Calculated properties

Task: estimate the HSE06 on r²SCAN geometries result for an O atom (bonded to 1 In and 2 Ga; 2.61 Å from the defect) at an O vacancy (charge +2; the missing O was bonded to 4 In; nearest metals In at 2.2 Å, In at 2.4 Å, In at 2.6 Å, In at 2.7 Å and In at 3.5 Å) in amorphous In-Ga oxide (In:Ga = 2:1) (remark: such values missed their lab check; a learned potential made the glass).
Answer: ¹⁷O C_Q 4.40 MHz

Q: What does r2SCAN meta-GGA give for an O atom (bonded to 2 Ga and 1 Zn; 2.59 Å from the defect) at interstitial H (charge -1; as H on metal; nearest metals Zn at 1.6 Å, Zn at 1.7 Å, Zn at 2.9 Å, Zn at 3.1 Å and Ga at 3.2 Å) in non-crystalline Ga-Zn oxide of metal composition Ga:Zn = 1:2 (remark: not checked against measurements; a learned potential made the glass; usually not the lowest form at this charge; without the cell's charged background, about 0.2 eV higher per unit of positive charge; with the core hole its sign may differ)?
A: The O 1s binding energy shift in the initial-state approximation, relative to the O mean in the pristine film is 0.24 eV and the initial-state oxygen 1s core-electron binding energy minus that of the same atom without the defect is -0.01 eV.

Task: estimate the LAK on r²SCAN geometries result for an O atom (bonded to 3 In and 1 Ga; 2.52 Å from the defect) at an O vacancy with one H 2.1 Å away (charge -1; as H on metal; the missing O was bonded to 2 In, 1 Ga and 1 Zn; the metals nearest to the vacant site are In at 1.3 Å, In at 2.1 Å, Ga at 2.3 Å, Zn at 2.7 Å and Ga at 3.4 Å) in amorphous InGaZnO4 (cooled at 3 K/ps) (remark: such values missed their lab check; a learned potential made the glass; metals trap two of the electrons, and in HSE06 such forms are almost never as stable as charge +1).
Answer: ¹⁷O C_Q -3.00 MHz

Task: estimate the LAK on r²SCAN geometries result for an O atom (of a hydroxyl; neighbours Zn at 1.96 Å (which has 4 O), Zn at 2.00 Å (5 O), In at 2.29 Å (6 O); H at 1.020 Å; 1.02 Å from the defect) at interstitial H (charge +1; as a hydroxyl; nearest metals Zn at 2.4 Å, Zn at 2.4 Å, Zn at 2.5 Å, In at 2.7 Å and Zn at 2.8 Å) in amorphous In-Ga-Zn oxide (In:Ga:Zn = 1:1:2) (remark: such values missed their lab check; a learned potential made the glass; includes a lasting rearrangement of the glass).
Answer: ¹⁷O C_Q -3.74 MHz and quadrupolar asymmetry parameter ηQ 0.63

Q: What does HSE06 on r²SCAN geometries give for an In atom (bonded to 5 O; 2.94 Å from the defect) at an O vacancy holding two H (charge +2; as one H on metal and a hydroxyl; the missing O was bonded to 3 In and 1 Ga; nearest metals Ga at 2.0 Å, In at 2.1 Å, In at 2.2 Å, In at 2.4 Å and In at 3.6 Å) in non-crystalline In-Ga oxide of metal composition In:Ga = 3:1 (remark: such values missed their lab check, which had only other elements; a learned potential made the glass)?
A: The ¹¹⁵In quadrupolar coupling constant C_Q is 245 MHz.

Q: What does PBEsol on HSE06 geometries give for a N-for-O substitution adjacent to a Ta-for-Hf substitution (NO–TaHf) in monoclinic hafnium dioxide (charge -1, spin 1/2, on the O site with 4 Hf at a mean 2.20 Å, about C1 symmetry, nucleus: Hf with 6 O at 2.06 to 2.26 Å and 1 N at 2.11 Å, 3.48 Å from the atom with the most spin) (remark: hardly checked against measurements for such a metal; the isotropic part lacks core polarization)?
A: The isotropic component of the ¹⁷⁷Hf hyperfine tensor is 16.1 MHz and the dipolar ¹⁷⁷Hf hyperfine coupling constant T (A∥ = a_iso + 2T) is -0.61 MHz.

Task: estimate the binary-encounter-Bethe (BEB) theory on G0W0 levels//ωB97X-D3(BJ) result for gaseous AcOtBu (name: tert-butyl acetate) (remark: not checked against measurements).
Answer: electron ionization (EI) cross-section peak energy 80 eV

Task: estimate the DD-PBE0 on HSE06 geometries result for a Sb-for-Ga substitution (SbGa) in monoclinic gallia (charge +1, spin 1/2, on the Ga site with 6 O at a mean 2.00 Å, about Cs symmetry, nucleus: O with 2 Ga at 1.86 to 1.99 Å and 1 Sb at 2.05 Å, 2.05 Å from the atom with the most spin, mean of 2 alike) (remark: this charge is never the stable one).
Answer: ¹⁷O hyperfine coupling (Axx + Ayy + Azz)/3 -109 MHz, ¹⁷O dipolar hyperfine coupling T (A∥ = a_iso + 2T) -16.7 MHz, ¹⁷O quadrupole coupling constant 5.56 MHz and spin density integrated over the atom's Voronoi cell 0.103 electrons

Q: What does DD-PBE0 on HSE06 geometries give for a Cl-for-O substitution adjacent to a F-for-O substitution (ClO–FO) in baddeleyite (zirconium oxide) (charge -1, spin 1/2, on the O site with 3 Zr at a mean 2.09 Å and the O site with 3 Zr at a mean 2.09 Å, about C1 symmetry, nucleus: Zr with 7 O at 2.06 to 2.29 Å, 3.26 Å from the atom with the most spin) (remark: hardly checked against measurements for such a metal; this charge is never the stable one; the orbital term is left out, and may be large; the isotropic part lacks core polarization)?
A: The ⁹¹Zr anisotropic hyperfine coupling constant b (A∥ = a + 2b) is -2.32 MHz.

Task: estimate the r2SCAN meta-GGA result for an O atom (bonded to 3 Ga; 2.59 Å from the defect) at interstitial H (charge -1; as a hydroxyl; nearest metals Ga at 2.4 Å, Ga at 2.5 Å, Ga at 2.6 Å, Ga at 2.6 Å and In at 2.8 Å) in non-crystalline In-Ga oxide of metal composition In:Ga = 1:2 (remark: not checked against measurements; a learned potential made the glass; metals trap two of the electrons, and in HSE06 such forms are almost never as stable as charge +1; includes a lasting rearrangement of the glass; without the cell's charged background, about 0.2 eV higher per unit of positive charge; with the core hole its sign may differ).
Answer: O 1s binding energy shift in the initial-state approximation, relative to the O mean in the pristine film 0.07 eV and initial-state oxygen 1s core-electron binding energy minus that of the same atom without the defect 0.03 eV

Task: estimate the PBEsol on rescaled r²SCAN geometries result for an unsupported Ø 1.06 nm nanowire with [100] axial orientation, made of Os2Al3 in I4/mmm (20 atoms per repeat, as Al12Os8) (remark: this method missed its lab check on elements' work functions).
Answer: work function Φ 4.31 eV

Q: What does HSE06-D3(BJ)//r²SCAN+rVV10 with a ωB97M-V cluster correction give for the etch step (*Ge)(*GeH)2Ge• + BCl3(g) → (*Ge)(*GeH)2GeCl + BCl2(g) (the dangling bond taking Cl from BCl3) on Ge(110), with one H on each top Ge atom (1.36 nm² cell) (remark: r2SCAN+rVV10 missed its lab check on barriers; semilocal DFT tends to lower or remove radicals' barriers)?
A: The activation barrier relative to the adsorbed reactants is 1.51 eV, the ΔE‡ measured from the separated reactants is 1.12 eV and the overall reaction barrier, taken as the greatest climb from any state to a later one on the energy profile including desorption is 1.77 eV.

Q: What does DD-PBE0 on HSE06 geometries give for an Al-for-Y substitution (AlY) in cubic yttrium(III) oxide in Ia-3 (charge +2, spin 1, on the Y site with 6 O at a mean 2.28 Å, about C2 symmetry, nucleus: Al with 4 O at 1.82 to 1.86 Å, part of the defect, 2.89 Å from the atom with the most spin)?
A: The ²⁷Al quadrupolar coupling constant is -1.99 MHz and the spin density integrated over the atom's Voronoi cell is -0.011 electrons.

Task: estimate the PW6B95-D3(BJ)//ωB97X-D3(BJ) result for the gas-phase ligand exchange SiCl(CH3)3 + SiCl(CH3)3 → SiCl2(CH3)2 + Si(CH3)4 (remark: not checked against measurements; one step's saddle wasn't found in DFT).
Answer: enthalpy change at 298 K from the separated reactants to the singlet activated complex of step 1 of 2 222.2 kJ/mol

Task: estimate the r2SCAN meta-GGA result for an O atom (bonded to 2 In and 1 Ga; 3.30 Å from the defect) at an O vacancy holding two H (charge 0; as two H on metals; the missing O was bonded to 1 In, 1 Ga and 1 Zn; nearest metals Ga at 1.8 Å, Zn at 1.9 Å, In at 2.2 Å, Ga at 3.2 Å and Ga at 3.5 Å) in amorphous In-Ga-Zn oxide (In:Ga:Zn = 3:2:1) (remark: not checked against measurements; a learned potential made the glass; with the core hole its sign may differ).
Answer: O 1s binding energy shift in the initial-state approximation, relative to the O mean in the pristine film 0.09 eV and initial-state oxygen 1s core-electron binding energy minus that of the same atom without the defect 0.22 eV

Task: estimate the GGA-PBEsol result for the polar Pca2₁ phase of Hf0.5Zr0.5O2 with 6.25 cat.% La and 6.25 cat.% Ta ((001) film at +2% biaxial strain, one quasi-random Hf14Zr14La2Ta2O64 cell, single domain, axis 1 the long one and 3 along the polarization as counted from fluorite) (remark: not checked against measurements).
Answer: d33,f (clamped film, out-of-plane) -7.45 pm/V